First-principles data

According to r2SCAN, LaInGa in Imma has an interband imaginary permittivity ε″ at 3 eV of 14 and an interband imaginary permittivity ε″ at 5 eV of 8.9.
According to r2SCAN, Ag3MgCa4 in P4/mmm has an interband imaginary permittivity ε″ at 0.5 eV of 21, an interband imaginary permittivity ε″ at 0.75 eV of 6.2, an interband imaginary permittivity ε″ at 1 eV of 3.6, an interband imaginary permittivity ε″ at 1.25 eV of 3.5, an interband imaginary permittivity ε″ at 1.5 eV of 5.1 and an interband imaginary permittivity ε″ at 2 eV of 6.4.
According to r2SCAN, Zr8C2N3 in C2/m has an interband imaginary permittivity ε″ at 3 eV of 11 and an interband imaginary permittivity ε″ at 5 eV of 8.1.
At the r2SCAN level, AgMgSc in I4mm shows an interband imaginary permittivity ε″ at 3 eV of 7.7 and an interband imaginary permittivity ε″ at 5 eV of 6.5.
At the r2SCAN level, In2Pd8P in P4/mmm shows an interband imaginary permittivity ε″ at 3 eV of 11 and an interband imaginary permittivity ε″ at 5 eV of 5.3.
At the r2SCAN level, AuAgMg in Cmcm shows an interband imaginary permittivity ε″ at 0.5 eV of 43, an interband imaginary permittivity ε″ at 0.75 eV of 68, an interband imaginary permittivity ε″ at 1 eV of 52, an interband imaginary permittivity ε″ at 1.25 eV of 24, an interband imaginary permittivity ε″ at 1.5 eV of 14 and an interband imaginary permittivity ε″ at 2 eV of 8.6.
According to r2SCAN, Ru2MnZr in P4/mmm has an interband imaginary permittivity ε″ at 0.5 eV of 45, an interband imaginary permittivity ε″ at 0.75 eV of 39, an interband imaginary permittivity ε″ at 1 eV of 30, an interband imaginary permittivity ε″ at 1.25 eV of 31, an interband imaginary permittivity ε″ at 1.5 eV of 27 and an interband imaginary permittivity ε″ at 2 eV of 21.
According to r2SCAN+rVV10, PtIrTe3 in R-3m has an interband imaginary permittivity ε″ at 0.5 eV of 65, an interband imaginary permittivity ε″ at 0.75 eV of 37, an interband imaginary permittivity ε″ at 1 eV of 23, an interband imaginary permittivity ε″ at 1.25 eV of 16, an interband imaginary permittivity ε″ at 1.5 eV of 18 and an interband imaginary permittivity ε″ at 2 eV of 16.
According to r2SCAN, AuAgZr2 in P4mm has an interband imaginary permittivity ε″ at 3 eV of 13 and an interband imaginary permittivity ε″ at 5 eV of 8.3.
According to r2SCAN, RhTe in P63/mmc has an interband imaginary permittivity ε″ at 3 eV of 7.1 and an interband imaginary permittivity ε″ at 5 eV of 9.4.
According to r2SCAN, Mo4VTi3 in Immm has an interband imaginary permittivity ε″ at 0.5 eV of 76, an interband imaginary permittivity ε″ at 0.75 eV of 59, an interband imaginary permittivity ε″ at 1 eV of 39, an interband imaginary permittivity ε″ at 1.25 eV of 33, an interband imaginary permittivity ε″ at 1.5 eV of 28 and an interband imaginary permittivity ε″ at 2 eV of 27.
According to r2SCAN, AlPd4Si in Pnma has an interband imaginary permittivity ε″ at 3 eV of 11 and an interband imaginary permittivity ε″ at 5 eV of 6.7.